Task: estimate the PBEsol result for a neutral interstitial O atom (O_{i}) in tetragonal WGeSi (#129) (calculated in a cell of 24 atoms).
Answer: maximum host-atom displacement 0.215 angstrom

Task: estimate the PBE result for a neutral C interstitial in TiAl2 (I41/amd) (24-atom cell).
Answer: maximum host-atom displacement 0.102 angstrom